DFT results

Task: estimate the transition-state theory on rev-vdW-DF2//r2SCAN+rVV10 (no better than guessing on published processes) result for the initial uptake of (cyclopentadienyl)tris(dimethylamido)hafnium after the inhibitor hexafluoroacetylacetone (enol) (100 Pa; a layer with a one-molecule gap in each cell wherever it stays) on clean Cu(111) vs. amorphous SiO$_{2}$ with 4.1 OH/nm² (precursor at 10 Pa) (remark: this method missed its lab check on sticking probabilities; first steps on ideal surfaces, not a film's selectivity; one patch of a glass that a learned potential made; the slab has a lower form; this approach missed its lab check on selectivity; uptake on Cu(111) may be too high).
Answer: orders of magnitude by which uptake on Cu(111) is faster than on SiO$_{2}$ at 150 °C -1.6, orders of magnitude by which uptake on Cu(111) is faster than on SiO$_{2}$ at 250 °C -2.5 and orders of magnitude by which uptake on Cu(111) is faster than on SiO$_{2}$ at 350 °C -3.1